crystal, space group, method, average Cr Bader charge [e], average Ge Bader charge [e]
tetragonal Cr5Ge3, I4/mcm, r2SCAN, 0.59, -0.99